DFT results

formula & space group & method & result \\
\hline
Al$_{13}$Au$_{9}$Sr$_{4}$ & P$\bar{6}$m2 & r²SCAN & Sr 4d partial density of states at the Fermi level per eV per Sr atom 0.42; Au 5d partial density of states at the Fermi level per eV per Au atom 0.079; Al 3p partial density of states at the Fermi level per eV per Al atom 0.36 \\
AgY$_{2}$RbSe$_{4}$ & Cmcm & HSE06 & calculated minimum direct band gap 2.17 eV; calculated electronic band gap E$_{g}$ with SOC included 1.93 eV \\
Ru$_{10}$Nb$_{5}$TiB$_{4}$ & P4/m & r²SCAN & interband imaginary permittivity ε″ at 0.5 eV 18; interband imaginary permittivity ε″ at 0.75 eV 8.9; interband imaginary permittivity ε″ at 1 eV 9.9; interband imaginary permittivity ε″ at 1.25 eV 22; interband imaginary permittivity ε″ at 1.5 eV 25; interband imaginary permittivity ε″ at 2 eV 33 \\
RuLa$_{2}$Sr & P$\bar{3}$m1 & r²SCAN & plasma frequency 2.32 eV; rms electron group velocity at E$_{F}$ 3.46 ×10⁵ m/s; figure of merit ρ$_{0λ}$ 33.7 ×10⁻¹⁶ Ω m²; minimum plasma frequency 2.20 eV; maximum Drude plasma frequency 2.37 eV; product of bulk resistivity and mean free path (ρ$_{0λ}$) along the optimal axis 32.4 ×10⁻¹⁶ Ω m² \\